Crystal	Symmetry	Theory	Mixing enthalpy with respect to P4/mmm SrPb2SnTe4 and P4/mmm CaPb2SnTe4 [meV per atom]
SrCaPb4Sn2Te8	I4/mmm	HSE06	0.728